r²SCAN0 run on tetradymite-type Bi₂Te₂Se [R3̄m, No. 166], rhenium incorporated on the bismuth sublattice (Re_Bi), 1 in 14 (remark: doubtful: the k-mesh, or the interpolation on it, may be too coarse) finished: theoretical max. energy gap near EF = 0.916 eV, theoretical HOMO-LUMO energy gap ΔEHL = 0.916 eV; vs observed: undoped Bi2Te2Se (R-3m): band gap 0.3 eV
HSE06 run on Sc₄RhPt₂Zn [R3̄m, No. 166] finished: average DOS within approximately ±0.2 eV of the Fermi level = 0.392 states/eV per atom
HISS run on V₈Mo(100) surface [I4/mmm, No. 139], 17.9 Å film (remark: doubtful: it includes the strain energy of another functional's geometry) finished: surface energy σ = 2.7 J m-2
r2SCAN run on Nb₂W₂Mo₃(001) surface [C2/m, No. 12], 21.1 Å film finished: theoretical band gap = 0.0 eV
BEEF-vdW run on La₃Zn₂Sn₂ [Immm, No. 71], neutral native tin interstitial (Snᵢ), 35-atom cell, from the pure elements (remark: doubtful: it includes the strain energy of another functional's geometry) finished: defect formation energy = 0.2 eV
HSE06 run on Po₃Se [Im3̄m, No. 229] finished: average DOS within approximately ±0.4 eV of the Fermi level = 0.568 states/eV per atom, highest zone-center phonon frequency of the computed cell = 116.2 cm^-1
r2SCAN run on CaO2 [Immm] finished: bulk modulus K = 102 GPa
PBEsol run on In₃Te₄ [P4̄3m, No. 215], lead incorporated on the indium sublattice (Pb_In), 1 in 12 finished: substitution energy E_sub = 0.0 eV
MACE-MPA-0 (machine-learned potential) run on C15 YbAl₂, neutral vacant aluminum site (Va_Al), 24-atom cell, Yb-rich finished: defect formation energy = 0.7 eV
r2SCAN run on alpha-PbO2-type MgF₂, bismuth incorporated on the magnesium sublattice (Bi_Mg), 1 in 8 finished: total magnetic moment per cell = 0.999 Bohr magnetons, maximum site-projected spin moment = 0.435 Bohr magnetons
r2SCAN run on TaNbGe(001) surface [Pnma, No. 62], 4.2 Å film finished: average DOS within approximately ±0.2 eV of the Fermi level = 0.493 states/eV per atom
r2SCAN run on RbAuC2 [P4/mmm], Ba substituting for Rb, 1 in 8 finished: theoretical max. energy gap near EF = 2.022 eV, theoretical HOMO-LUMO energy gap ΔEHL = 0.000 eV